DFT results

Formula & Space group & Theory & Highest Cu on-site moment magnitude within atom-centered spheres [μ_B] \\
\hline
Cu$_2$F$_8$Pa & I$\bar{4}$2m & HSE06 & 0.48 \\